We ran r2SCAN meta-GGA on an O atom (bonded to 3 In at 2.12 to 2.23 Å) in amorphous phase of InGaZnO4 (3 K/ps quench) (no defects, quench #2) (remark: such values missed their lab check; a learned potential made the glass) and found that its C_Q (e²qQ/h) of ¹⁷O is 4.50 MHz and its quadrupole asymmetry parameter η is 0.65.